the reaction Ru(acac)3* + O* → Ru(CH3C(O)CHC(CH2)O)(acac)2* + OH* on Ru(10-15) precovered with 5.9 O per nm² (1.69 nm² cell, acac: acetylacetonate) was studied in harmonic transition-state theory on RPBE//rev-vdW-DF2 (remark: the layer rearranges into a higher form than its reference, and a lower one may exist; the search may have missed a lower arrangement of the layer; may be too fast, as any rise to the separated fragments isn't counted), where its log10 of the forward rate constant in s⁻¹ at 200 °C, per site at unit coverages equals 1.5, its log10 of the forward rate constant in s⁻¹ at 300 °C, per site at unit coverages equals 3.4 and its log10 of the forward rate constant in s⁻¹ at 400 °C, per site at unit coverages equals 4.8. The 24 In atoms in amorphous InZnO_x (In/Zn = 1/2) (defect-free, quenched sample 3) was studied in r2SCAN with semicore states (remark: such values missed their lab check, which had only other elements; a learned potential made the glass), where its site-averaged absolute value of C_Q for ¹¹⁵In (all In sites) equals 197 MHz, its average absolute ¹¹⁵In NQCC (C_Q) across the 9 sites bonded to 5 O atoms equals 229 MHz and its average absolute ¹¹⁵In NQCC (C_Q) across the 14 sites bonded to 6 O atoms equals 182 MHz.